DFT results

1. gas-phase dissociation Ru(allyl)I(CO)⁻ → RuI(CO)⁻ + allyl: ωB97M-V//ωB97X-D3(BJ) (remark: not checked against measurements) D(0 K) 2.58 eV
2. gas-phase dissociation CuCl(PMe3)⁻ → Cu(PMe3) + Cl⁻: ωB97M-V//ωB97X-D3(BJ) (remark: not checked against measurements; the ion is at best metastable; a dipole-bound anion wouldn't show in this basis) D(0 K) 1.04 eV